{"compound": "clean copper (111) versus OH-terminated amorphous Al2O3 (7.2 OH/nm²)", "system": "initial uptake of HfCl4 after the inhibitor (dimethylamino)trimethylsilane (100 Pa; a layer with a one-molecule gap in each cell wherever it stays), precursor pressure of 10 Pa", "method": "transition-state theory on optB88-vdW//r2SCAN+rVV10 (no better than guessing on published processes)", "remark": "r2SCAN+rVV10 missed its lab check on sticking probabilities; first steps on ideal surfaces, not a film's selectivity; one patch of a glass that a learned potential made; the limits are for a further step that takes 1 s or no time; the slab has a lower form; this approach missed its lab check on selectivity", "lower limit of log10 of the uptake rate on Cu(111) over that on Al2O3 (150 °C)": -8.1, "upper limit of log10 of the uptake rate on Cu(111) over that on Al2O3 (150 °C)": 0.0}